Simulation summary

Q: What does rev-vdW-DF2 give for Hf(MeCp)(NH3) adsorbed on Hf/N-terminated HfN(100) (remark: the program warned about an electronic state)?
A: The Hf-N bond length within the adsorbate is 2.34 Å.

Q: What does r²SCAN+rVV10 give for wurtzite-type AlN containing Zr at 6.25% of cation sites and charge-balancing cation vacancies at 2.08% of cation sites ((0001)-oriented film at -1% biaxial strain, single Al₄₄Zr₃N₄₈ special quasirandom structure)?
A: The mean Born effective charge of Al (perpendicular to c) is 2.56 e, the mean Born effective charge of Al (along c) is 2.72 e, the mean Born effective charge of Zr (perpendicular to c) is 3.74 e, the mean Born effective charge of Zr (along c) is 4.21 e, the mean Born effective charge of N (perpendicular to c) is -2.58 e and the mean Born effective charge of N (along c) is -2.75 e.

Task: estimate the ωB97M-V/C-PCM//B3LYP-D4 result for the splitting of MoO₂(OH)-OMoO₂OH (MoO₃ model cluster) at the Mo–O bond by H₂O₂ (its O–O bond remaining unbroken) under aqueous conditions (3 extra explicit H2O, [etchant] = 1 M, incoming ligand coordinates to the metal first) (remark: this method missed its lab check; no saddle was found, so a constrained structure stands in for it; includes the metal's uptake of water; the metal may hold too few waters; forms with a further bridge, which can be much lower, were left out).
Answer: Gibbs energy of the first transition state relative to the separated reactants (Mo-O forms, 25 °C) 43.6 kJ/mol

Q: What does HSE06 give for free-standing 2H-MoSe₂ monolayer containing Ta_Mo beside V_Se (remark: such sites, shapes and spins missed their lab check)?
A: The distance from the Ta atom to its nearest neighbour, Se (charge -1) is 2.54 Å, the Bader charge of the Ta atom (charge -1) is 1.53 e, the net spin moment (charge -2) is 1 μB, the distance from the Ta atom to its nearest neighbour, Se (charge -2) is 2.53 Å and the Bader charge of the Ta atom (charge -2) is 1.51 e.

Task: estimate the r²SCAN+rVV10 result for Ca and Hf co-doped wurtzite GaN (16.7% and 16.7% of cation sites, respectively) ((0001)-oriented film at -2% biaxial strain, single Ga₃₂Ca₈Hf₈N₄₈ special quasirandom structure) (remark: the same calculation in HSE06 missed its lab check).
Answer: calculated band gap (counting any defect levels) 1.74 eV

Task: estimate the rev-vdW-DF2 result for B₂Mo₃ [P4/mbm, #127].
Answer: highest phonon frequency, without LO-TO splitting 592 cm-1, zero-point energy 0.060 eV/atom and vibrational entropy at 298 K per mole of formula units 102.4 J/(mol K)

Task: estimate the transition-state theory on rev-vdW-DF2//r²SCAN+rVV10 result for the reaction aniline → C6H6N* + H* (by C-H scission) on bare Pt(111) surface (supercell area 1.07 nm², p_gas = 10 Pa) (remark: this method missed its lab check on sticking probabilities; assumes that the H is carried off; its electronic state is in doubt; with estimated vibrations).
Answer: log10 of the net rate per site in s⁻¹, ignoring competing reactions (150 °C) -3.1, log10 of the net rate per site in s⁻¹, ignoring competing reactions (250 °C) -0.1, log10 of the net rate per site in s⁻¹, ignoring competing reactions (350 °C) 1.9 and log10 of the net rate per site in s⁻¹, ignoring competing reactions (450 °C) 2.7

Q: What does r²SCAN with semicore states give for a Ga atom (bonded to 4 O at 1.82 to 1.85 Å) in amorphous oxide with a metal composition of In:Ga:Zn = 2:1:3 (defect-free quenched configuration #1) (remark: such values missed their lab check; a learned potential made the glass)?
A: The quadrupole coupling C_Q of ⁷¹Ga is 18.2 MHz.

Task: estimate the RPBE on r²SCAN+rVV10 geometries result for lone zinc adatom on suspended monolayer 1H-MoSe₂ with one Mo and three of its coordinating Se atoms missing, cut from the upper surface (remark: the same calculation in r2SCAN+rVV10 missed its lab check).
Answer: binding energy (at its deepest site, against the free atom, positive if bound) 0.93 eV, energy relative to the free atom (at the transition state for passing through) -0.75 eV, energy relative to an adatom on the pristine sheet (at its deepest site) -1.06 eV and energy relative to an adatom on the pristine sheet (at the transition state for passing through) -0.89 eV

Q: What does rev-vdW-DF2 give for the band of the antisymmetric C-H stretch of CH3 bonded to C (4 modes per cell) at the reacting site after the step O-H* + O-Hf(NEtMe)3* → (O)2Hf(NEtMe)2* + HNEtMe (earlier: Hf(NEtMe)4 binds at O-H and loses NEtMe as HNEtMe) on amorphous SiO₂ with 4.1 OH/nm² (1.5 nm² per periodic cell) (remark: not checked against measurements; one small patch, and a learned potential made the glass; the product may have lower forms)?
A: The infrared intensity (per cell, field normal to the surface) is 30 km/mol.

Task: estimate the PBEsol result for perovskite SrTiO3 with 1 Mg for Ti and 2 La for Sr in 4 formula units (lowest arrangement found, stress-free, space group P1, pseudocubic axes a ≤ b ≤ c, single domain at 0 K and fixed strain) (remark: the same calculation in r2SCAN+rVV10 missed its lab check; the cell is polar, so this may be a frozen ferroelectric's response; omits the quantum motion that keeps real SrTiO3 non-polar).
Answer: permittivity between fields of ±1 MV/cm (along a) 107, polarization induced by 1 MV/cm (along a, in the stiffer sense) 8.70 μC/cm², energy density stored at 1 MV/cm (along a, in the stiffer sense) 3.69 J/cm³, polarization induced by 1 MV/cm (along a, in the softer sense) 10.00 μC/cm² and energy density stored at 1 MV/cm (along a, in the softer sense) 4.26 J/cm³

Q: What does r²SCAN with HSE06 band edges give for silicon at an interstitial site (Siᵢ) in 2H-aluminum nitride (chemical potentials referenced to the elemental phases) (remark: a lower state may be missing; an unsure finite-size correction; not checked against measurements)?
A: The formation energy with Fermi level in mid gap is 7.79 eV and the most stable charge with Fermi level in mid gap is 2 e.